DFT (PBEsol) gives YNi2Ge [P63/mmc] a resistivity ρ at 300 K of 15.8 μΩ cm.